- β-GeSe₂: r2SCAN+D4 calculated band gap 1.87 eV; vs lab value: band gap = 2.5 eV (crystalline)
- LiCo₄O₈ (space group F4̄3m, no. 216): r2SCAN formation enthalpy -1.27 eV atom⁻¹
- Th2Co3 (space group Cmce): r2SCAN volumetric mass density 11.39 g/cm3, signed distance to the hull of all other phases (positive above) 74 meV/atom, atomization energy per atom 5.28 eV atom⁻¹, DOS at E_F 0.78 per eV per atom
- CaFe₃B₂ (space group P6/mmm, no. 191): r2SCAN calculated band gap 0.00 eV
- LiTl2In3F12 (space group R-3m): r2SCAN formation enthalpy -2.62 eV atom⁻¹
- TlNi₁₅AlSi₇O₃₂ (space group Cm, no. 8): B3LYP (remark: the magnetic order is undecided) magnetic moment per atom 0.04 μB/atom
- Y2ScTiGe2 (space group Cm): r2SCAN bulk modulus K 83 GPa
- (0 1 0)-oriented Cu₆IrO₈ surface (space group Immm, no. 71): r2SCAN WF 5.53 eV
- Ni₂Zn₃Sn (space group Fd3̄m, no. 227): r2SCAN+rVV10 formation enthalpy -0.09 eV atom⁻¹
- Ir₁₉Al₁₇Si₂₅ (space group Cm, no. 8): r2SCAN calculated band gap 0.00 eV
- Cs12SiTe3F10 (space group Im-3m): DD-RSH-CAM calculated band gap energy E_g from DD-RSH-CAM 4.51 eV
- (101̄1)-oriented H-phase Ti₂AlC surface: r2SCAN specific surface energy 2.26 J/m²
- (011̄8)-oriented Zr₃B₄C surface (space group R3̄m, no. 166): r2SCAN specific surface energy 2.49 J/m²
- SrRh₃O₆ (space group Pnma, no. 62): r2SCAN shear modulus 78 GPa, Young's modulus 205 GPa
- HgCdGa3As3Se2 (space group Cc): r2SCAN volume per atom 25.1 A^3/atom
- CaSiF₆ (space group P4₂/mcm, no. 132): r2SCAN volume per atom 11.3 A^3/atom